First-principles data

In the lab, the (110) surface of AlSb (F-43m) shows an electron affinity of 3.65 eV (single crystal, (110) face, photoelectric threshold minus gap). Calculations on the (1 1 0) surface of cubic AlSb in F-43m (film thickness 10.9 Å) with DFT-PBEsol yield an electron affinity of 4.42 eV.

Calculations on the (0 1 0) surface of monoclinic HfGeN₂O in Cc (film thickness 12.5 Å) with DFT-PBE yield an electron affinity of 2.82 eV.

With HSE06@PBE, we obtain for the (0 1 0) surface of orthorhombic Ge₂N₂O in Cmc2₁ (film thickness 5.8 Å) an electron affinity of 4.55 eV.

With rVV10, we obtain for a 2D sheet of orthorhombic ordered Sn₀.₅Ge₀.₅S in Pmc2₁ (3L) (remark: doubtful) an electron affinity of 3.35 eV.

Calculations on the (11-20) surface of PbCdSeTe in R3m (8.7 Å film) with DFT (LDA) yield an electron affinity of 3.71 eV.

Calculations on a sheet of Bi2Sb2Se3Te3 in Pm (2 layers) with PBE+rVV10L (remark: doubtful) yield an electron affinity of 4.39 eV.

As measured, ZnSe (F-43m) has an electron affinity of 3.9 eV. With DFT-PBE, we obtain for the (11-20) surface of wurtzite ZnSe (film thickness 8.1 Å) an electron affinity of 3.79 eV.

Calculations on a 2D sheet of orthorhombic ordered Sn₀.₅Ge₀.₅Se in Pmc2₁ (3L) with DFT (LDA) (remark: doubtful) yield an electron affinity of 4.63 eV.

With DFT-PBEsol, we obtain for the (1 1 0) surface of orthorhombic BC₂N in P222₁ (film thickness 5.1 Å) an electron affinity of 4.33 eV.

When SnSe2 (P-3m1) is measured, the electron affinity is 5.18 eV (n-type). With DFT-PBE, we obtain for a sheet of 4H-SnSe2 in P63mc (1 layer) an electron affinity of 5.18 eV.

Calculations on the (1 0 0) surface of orthorhombic HfSnO₄ in Cmmm (film thickness 10.2 Å) with DFT (r2SCAN) yield an electron affinity of 5.84 eV.

With DFT-PBE, we obtain for the (11-20) surface of trigonal Rb₂LiFeF₆ in P-3m1 (film thickness 9.1 Å) an electron affinity of 4.89 eV.

With HSEsol, we obtain for the (11-20) surface of trigonal ordered Cd₀.₅Hg₀.₅S₀.₅Se₀.₅ in P3m1 (film thickness 6.5 Å) an electron affinity of 4.18 eV.

Calculations on the (11-20) surface of rhombohedral MgGeN₂ in R3m (film thickness 6.4 Å) with r2SCAN+D3(BJ) yield an electron affinity of 3.90 eV.

Calculations on the (1 0 0) surface of monoclinic GaAlO₃ (film thickness 11.7 Å) with DFT-PBE yield an electron affinity of 3.71 eV.

Calculations on an iron-on-titanium substitution in a sheet of TiSSe (8.33% Fe doping) with DFT-PBEsol yield an electron affinity of 5.86 eV.

Calculations on the (0 1 0) surface of monoclinic TaVO₅ in P2₁/m (film thickness 9.3 Å) with hybrid DFT (HSE06) yield an electron affinity of 4.79 eV.

In experiments on ZnS (zincblende, F-43m), the electron affinity is 3.9 eV. Calculations on the (10-10) surface of wurtzite ZnS in P6₃mc (film thickness 6.5 Å) with DFT (LDA) yield an electron affinity of 3.73 eV.

Calculations on the (100) surface of Ga3As2P in I-4m2 (10.0 Å film) with DFT (LDA) yield an electron affinity of 4.47 eV.

Calculations on a 2D sheet of Bi₂SbAsS₃Te₃ with hybrid DFT (HSE06) (remark: doubtful) yield an electron affinity of 5.14 eV.

Calculations on the (11-20) surface of rhombohedral ordered Mg₀.₇₅Zn₀.₂₅S in R-3m (film thickness 3.6 Å) with DFT-PBEsol yield an electron affinity of 3.19 eV.

Calculations on the (11-20) surface of trigonal ordered Mg₀.₂₅Cd₀.₂₅Zn₀.₅O in P3m1 (film thickness 6.6 Å) with DFT-PBEsol yield an electron affinity of 4.42 eV.

Calculations on the (1 0 0) surface of orthorhombic ordered GaAs₀.₄Sb₀.₆ in Imm2 (film thickness 6.3 Å) with DFT (r2SCAN) yield an electron affinity of 4.60 eV.

With HSE06@PBE, we obtain for a 2D sheet of trigonal ordered In₀.₅Ga₀.₅Se₀.₅Te₀.₅ in P3m1 (3L) (remark: doubtful) an electron affinity of 4.62 eV.

With hybrid DFT (HSE06), we obtain for the (10-10) surface of LiCl in P63mc (6.8 Å film) an electron affinity of 1.47 eV.

Calculations on the (1 1 0) surface of tetragonal ordered Rb₀.₅Na₀.₅F in P4/mmm (film thickness 13.2 Å) with DFT (LDA) yield an electron affinity of 1.35 eV.

With DFT-PBE, we obtain for the (11-20) surface of trigonal ordered Ge₀.₅SiSn₀.₅C in P3m1 (film thickness 7.1 Å) an electron affinity of 4.20 eV.

With PBE+D3(BJ), we obtain for a 2D sheet of monoclinic As₂Se₃ in C2/m (4L) an electron affinity of 4.47 eV.

Calculations on the (1 1 0) surface of zinc-blende AlP in F-43m (film thickness 11.6 Å) with r2SCAN+D3(BJ) yield an electron affinity of 4.46 eV.

Calculations on the (11-20) surface of BiSb in R3m (4.5 Å film) with DFT-PBE yield an electron affinity of 4.30 eV.

With hybrid DFT (HSE06), we obtain for a 2D sheet of monoclinic Pt₄Tl₂Bi₃I₃ in Cm (1-layer-thick film) (remark: doubtful) an electron affinity of 3.46 eV.

With DFT-PBE, we obtain for a 2D sheet of monoclinic SnBiSbTe₄ in C2/m (2L) an electron affinity of 4.33 eV.